First-principles data

amorphous SiO₂ with a surface OH density of 4.1 nm⁻², band of the umbrella of SiH3 bonded to O (one mode per cell) at the reacting site after the step O-H* + SiH3(NiPr2) → O-SiH3* + HNiPr2, 1.5 nm² cell by PBEsol (remark: not checked against measurements; one small patch, and a learned potential made the glass; the product may have lower forms; rough, from few k-points) => total in-plane IR intensity per cell (both components added) 240 km/mol
NH₂/NH-terminated β-Si₃N₄(0001) (6.0 NH₂ nm⁻², 6.0 NH nm⁻²), band of the N-H stretch of weakly hydrogen-bonded NH bonded to Hf and Si (one mode per cell) at the reacting site after the step N-H* + Hf(NMe2)4 → N-Hf(NMe2)3* + HNMe2, 1.5 nm² cell by PBEsol (remark: not checked against measurements; the product may have lower forms; rough, from few k-points) => total in-plane IR intensity per cell (both components added) 110 km/mol
otherwise H-passivated Si(001)-(2×1) surface, band of the wag of BH2 bonded to two Si (one mode per cell) at the reacting site after the step B2H6(g) → BH3* + BH3(g) (at the two atoms of one dimer (bare Si and bare Si)), 2.4 nm² cell by PBEsol (remark: not checked against measurements; the product may have lower forms) => infrared intensity I_⊥ (per cell, field perpendicular to the surface plane) 0.4 km/mol
hydroxylated (1̄11) surface of monoclinic HfO₂ with 2.3 terminal OH/nm² and 2.3 bridging OH/nm², band of the Mo-Cl stretch of Cl bonded to Mo (mixed with the skeletal bend at Hf bonded to seven O; 2 modes per cell) at the reacting site after the step O-H* + MoO2Cl2 → O-MoO2Cl* + HCl, 1.3 nm² cell by PBEsol (remark: not checked against measurements; the product may have lower forms; less sure, as it couples to atoms that were held) => infrared intensity I_⊥ (per cell, field perpendicular to the surface plane) 110 km/mol
(2×1)-reconstructed Ge(100) surface with each dimer atom capped by a single H, band of the Ge-Si stretch of Si bonded to three C and Ge (mixed with the motion of the slab's own bonds; one mode per cell) at the reacting site after the step Ge-H* + SiMe3(NMe2) → Ge-SiMe3* + HNMe2, 1.3 nm² cell by PBEsol (remark: not checked against measurements; the product may have lower forms) => infrared intensity I_⊥ (per cell, field perpendicular to the surface plane) 2.1 km/mol
hydroxylated α-Al2O3(0001), with 15.3 bridging OH per nm², band of the O-H stretch of OH bonded to two Al (the higher in wavenumber of 2 such; 3 modes per cell) at the reacting site before the step O-H* + MoF6 → O-MoF5* + HF, 1.4 nm² cell by PBEsol (remark: not checked against measurements; rough, from few k-points) => total in-plane IR intensity per cell (both components added) 14 km/mol